beta-MoB (Cmcm): theory against experiment

Density. Calculations give 8.65 g/cm³ with r2SCAN+rVV10, 8.53 g/cm³ with GGA-PBE, 8.58 g/cm³ with optB86b-vdW, 8.606 g/cm³ with r²SCAN and 8.721 g/cm³ with GGA-PBEsol. Measurements give 8.4 g/cm³ (β).